{"formula": "amorphous In-Zn mixed oxide with a molar In-to-Zn ratio of 2:1", "case": "In atom (neighbours O at 2.03, 2.10 and 2.14 Å; H at 1.74 Å; nearest metal Zn at 3.25 Å; 1.74 Å from the defect) at an O vacancy holding one H (charge -1; as H on metal; the missing O was bonded to 3 In; nearest metals In at 1.8 Å, In at 2.1 Å, In at 2.7 Å, In at 3.5 Å and In at 3.6 Å)", "xc": "HSE06 on r2SCAN geometries", "remark": "such values missed their lab check, which had only other elements; a learned potential made the glass; it may ionize in a larger cell; metals trap two of the electrons, and in HSE06 such forms are almost never as stable as charge +1", "¹¹⁵In quadrupolar coupling constant C_Q [MHz]": -352, "η (EFG)": 0.26}